{"compound": "an O vacancy near the interface of amorphous La2O3 on amorphous SiO2", "system": "4.9 Å into the amorphous La2O3 from interface 2, at a site bonded to 4 La", "method": "HSE06", "remark": "one site in one model; the glass itself may hold the carrier; this method missed its lab check", "transition level above valence band of amorphous La2O3 (+1/0) [eV]": 4.22, "transition level below conduction band of amorphous La2O3 (+1/0) [eV]": 0.50, "transition level above valence band of amorphous SiO2 (+1/0) [eV]": 6.30, "transition level below conduction band of amorphous SiO2 (+1/0) [eV]": 1.17}